compound, theory, remark, thermochemical threshold Eth(0 K) [eV]
electron-impact ion-pair formation from gas-phase CCl2I2 giving CCl2I⁺ and I⁻, r2SCAN-D4//ωB97X-D3(BJ), not checked against measurements, 6.18